Simulation summary

CoSF (space group #10); r²SCAN; bulk modulus B0: 96 GPa